DFT results

rev-vdW-DF2 predicts that W [Im-3m] has a bulk modulus of 312 GPa. Experiment gives it a bulk modulus of 311 GPa (bcc, single crystal, 300 K, adiabatic).
GGA-PBE gives TiSi2O6 [C222, No. 21] (P2 order with 67% unlike pairs) (remark: doubtful: it includes the strain energy of another functional's geometry) a formation energy of -2.8 eV per atom.
GGA-PBEsol predicts that Lu2YLaO6 [Pm, No. 6] has an electron effective mass of 0.59 electron masses.
LDA gives a free-standing 2D crystal of hafnium(IV) telluride (HfTe2) a mean distance to the nearest neighbour of 2.837 Å, a height between the outermost atoms of 3.543 Å, a lattice constant a of 3.839 Å and a mean distance from the Hf site to its 6 nearest neighbours of 2.837 Å.
PBE+D3(BJ) predicts that Al2GaBN4 [Amm2, No. 38] has a calculated smallest direct gap of 1.983 eV.
PET-MAD-S 1.6 (machine-learned potential) predicts that a free-standing 2D crystal of BiSbSeTe2 (+4% biaxial strain in its plane) has an energy relative to the unstrained cell of 20.05 meV/atom and a mean in-plane stress, positive in tension of 2.348 N/m.
GGA-PBEsol predicts that Ru3Ag [Pm-3m, No. 221] has an elastic Debye temperature of 434.4 K.
GGA-PBE gives GaInY2O6 [P-6m2, No. 187] a calculated band gap of 2.2 eV.